Task: estimate the MACE-MPA-0 (machine-learned potential) result for SnTiO4 in I-4m2.
Answer: energy of mixing ΔE_mix (reference states: SnO2 and TiO2, both in space group I41/amd) 40.30 meV/atom